aminated monoclinic HfO2(001), with 3.8 bridging NH2 and 3.8 bridging OH per nm², then modified (NH2 replaced by Cl: 0.9 per nm²), recoil ejection of HfCl from the surface, kick along the outward normal to the group HfCl as a whole, which has 5 Hf-O bonds to the surface and whose Hf lies 2.54 Å below the highest atom, 1.06 nm² cell at 0 K, one trajectory after a recoil of 17.14 eV by r²SCAN molecular dynamics (remark: may be off, as the trajectory didn't conserve energy well) → angle between the HfClO2 velocity and the surface normal at the moment of escape 21 degrees, in-plane COM kinetic energy of the outgoing HfClO2 as it escapes the surface 0.41 eV, rotational and vibrational kinetic energy of HfClO2 on leaving the surface 0.37 eV, kinetic energy of the substrate when the HfClO2 group clears the surface 1.45 eV, largest substrate-atom displacement u_max at the instant the emitted HfClO2 gets clear 1.11 Å